First-principles data

self-trapped holes (a peroxide at charge +2) in amorphous InGaZnO4 of low density (4.75 g/cm³), on atoms within a few Å of an O site at the top of the valence band, originally bonded to Zn at 1.92 Å, Zn at 1.94 Å, In at 2.12 Å; HISS (remark: a learned potential made the glass; not checked against measurements, and a related check on crystals missed; a single hole may be bound too weakly; one site in one model; includes a lasting rearrangement of the glass); (+2/+1) CTL below the CBM: 1.77 eV; (+2/+1) CTL above the VBM: 1.63 eV